Task: estimate the HSE06 result for RhSb2 [P21/c].
Answer: calculated lowest direct band-gap energy E_dir 0.293 eV

Q: What does PBEsol give for SrHOBr [C2/m, No. 12]?
A: The E_f is -2.11 eV per atom.

Task: estimate the HSE03 result for a (100)-oriented Cd5Se4Te surface [I-4, No. 82] (thickness t = 14.6 Å).
Answer: electron affinity (EA) 4.59 eV

Q: What does optB88-vdW give for As substituting for Te (site 2 of 4) in WMoS2Te2 [Pm] (1 in 8) (remark: doubtful: it includes the strain energy of another functional's geometry)?
A: The substitution energy E_sub is 0.51 eV.

Q: What does r2SCAN+D3(BJ) give for SnGeO4 [C2/m, No. 12]?
A: The cell volume per atom is 13.0 Å³ per atom.

Q: What does N12 give for a neutral ruthenium vacancy in Zr4Ru [I4/m, No. 87] (supercell size: 25 atoms)?
A: The N(E) within ~0.4 eV of EF is 1.154 states/eV per atom.

Q: What does r2SCAN give for a (110)-oriented TaRh2Ga surface [P4/mmm, No. 123] (thickness t = 4.1 Å)?
A: The work function is 4.45 eV.

Q: What does HSE06 give for Pb6STe5 [P-3m1, No. 164]?
A: The cell volume per atom is 33.1 Å³ per atom.

Q: What does MACE-MPA-0 (machine-learned potential) give for Zr4SeS3 [I4mm, No. 107]?
A: The E_f is -1.39 eV per atom.

Task: estimate the r2SCAN+D3(BJ) result for V2AlN [P63/mmc, No. 194].
Answer: cell volume per atom 11.3 Å³ per atom

Task: estimate the PET-OMat-S (machine-learned potential) result for a neutral Nb vacancy (next to 4 Mn and 10 Nb) in Nb5Mn [P4/mmm] (24-atom cell, Nb-rich).
Answer: E_form 3.34 eV

Task: estimate the LDA result for the (010) surface of Au2GeBi2 [P-1] (12.0 Å film).
Answer: calculated Eg 0.00 eV

Task: estimate the PBEsol result for HfZrSn [P4/nmm, No. 129].
Answer: N(E) within ~0.4 eV of EF 0.774 states/eV per atom

Q: What does HSE06 give for CoAu3Ni3 [Imm2, No. 44] (remark: doubtful: the cells may be in different spin or electronic states, so their differences needn't come from the stated change)?
A: The N(E) within ~0.4 eV of EF is 0.262 states/eV per atom and the DOS spin polarization near EF is -23.68 %.

Q: What does r2SCAN give for Hf2Ga2Al [P4/mbm, No. 127]?
A: The lattice parameter a is 6.641 Å and the lattice parameter c is 4.012 Å.

Q: What does HSE06 give for a (100)-oriented Ga2BN2P surface [Imm2, No. 44] (thickness t = 6.4 Å)?
A: The ionisation energy is 5.95 eV.